initially bare Cu(110), then modified (added Br: 5.6 per nm²), recoil ejection of Br from the surface, kick along the outward normal to the Br atom, which has 2 Br-Cu bonds to the surface and is outermost, 0.72 nm² cell at 0 K; r2SCAN molecular dynamics (remark: not checked against measurements); estimated outward kinetic energy of the ejected Br atom after a recoil of 3.989 eV 0.18 eV; estimated outward kinetic energy of the ejected Br atom after a recoil of 5.014 eV 1.31 eV